{"formula": "ScAgMo2O8", "sg": "P-3m1", "xc": "PBEsol", "theoretical energy gap [eV]": 2.73}